First-principles data

r²SCAN with half a core hole predicts that an O atom (of a hydroxyl; neighbours Zn at 1.96 Å (which has 4 O), Zn at 2.14 Å (5 O), Ga at 2.30 Å (6 O); H at 0.983 Å; 0.98 Å from the defect) at interstitial H (charge +1; as a hydroxyl; nearest metals Ga at 2.5 Å, Zn at 2.5 Å, Zn at 2.7 Å, Ga at 2.8 Å and Ga at 3.0 Å) in InGaZnO4 (amorphous) (remark: such values missed their lab check; a learned potential made the glass; includes a lasting rearrangement of the glass) has an O K-edge XAS onset shift vs. the same atom in the defect-free structure of 1.60 eV and an O K-edge absorption centroid shift relative to the same atom without the defect of 1.24 eV.